First-principles data

r²SCAN with HSE06 band edges predicts that W on Al's site in YAl3N4 [Cm] (an ordered alloy, on the 2a site with 4 N neighbours at a mean 1.96 Å, in the growth that favours it most, with chemical potentials relative to the elements of 0 eV for W and -2.17 eV for Al) (remark: the host itself is unstable; the chemical potentials are unsure; an unsure finite-size correction; not checked against measurements) has a defect formation energy at the valence band maximum (q = +3) of -4.87 eV and a defect formation energy at the valence band maximum (q = -3) of 13.75 eV.
r²SCAN with HSE06 band edges predicts that yttrium incorporated on the tantalum sublattice in orthorhombic Ta₃N₅ (Wyckoff 4c, coordination shell 6 × N, avg. distance 2.08 Å, μ − μ(element) = -3.49 eV for Y and -1.68 eV for Ta) (remark: not checked against measurements) has a defect formation energy at the valence band maximum (q = +4) of 1.22 eV, a defect formation energy at the valence band maximum (q = +3) of 1.40 eV, a defect formation energy at the valence band maximum (q = +2) of 1.76 eV and a defect formation energy at the valence band maximum (q = +1) of 2.59 eV.
hybrid DFT (HSE06) gives Pt on Al's site in alpha-Al2O3 [R-3c] (with the pure elements as reservoirs) (remark: a hybrid suits this metal reservoir poorly; not checked against measurements) a defect formation energy at the valence band maximum (q = -2) of 19.87 eV and a defect formation energy at the valence band maximum (q = -3) of 26.00 eV.
r²SCAN with HSE06 band edges + a polaron self-interaction correction predicts that C on N's site in BN [F-43m] (in the growth that favours it most, with chemical potentials relative to the elements of 0 eV for C and -2.47 eV for N) (remark: not checked against measurements) has a defect formation energy at the valence band maximum (q = 0) of 2.32 eV.
r²SCAN with HSE06 band edges gives interstitial zinc in monoclinic ordered Sc₀.₁₂₅Al₀.₈₇₅N [Cm, no. 8] (ordered phase of the alloy, optimal growth conditions for incorporation, Zn chemical potential 0 eV relative to its elemental reference) (remark: a lower state may be missing; an unsure finite-size correction; not checked against measurements) a defect formation energy at the valence band maximum (q = -4) of 28.45 eV.
r²SCAN+rVV10 with HSE06 band edges + a hydrogenic model with r²SCAN's band mass predicts that interstitial lithium in 1T-HfS₂ (under the most favourable growth conditions for the dopant, Δμ_Li = -1.66 eV relative to the elemental phase) (remark: a lower state may be missing; not checked against measurements) has a defect formation energy at the valence band maximum (q = 0) of 0.18 eV.
r²SCAN with HSE06 band edges predicts that interstitial Ta in cubic SrTiO3 [Pm-3m] (in the growth that favours it most, with chemical potentials relative to the elements of 0 eV for Ta) (remark: a lower state may be missing; an unsure finite-size correction; not checked against measurements) has a defect formation energy at the valence band maximum (q = +5) of -9.84 eV and a defect formation enthalpy with the Fermi energy at midgap of -1.52 eV.
r²SCAN with HSE06 band edges predicts that Co on C's site in 3C-SiC [F-43m] (in the growth that favours it most, with chemical potentials relative to the elements of -0.4 eV for Co and 0 eV for C) (remark: an unsure finite-size correction; not checked against measurements) has a defect formation energy at the valence band maximum (q = +3) of 2.75 eV.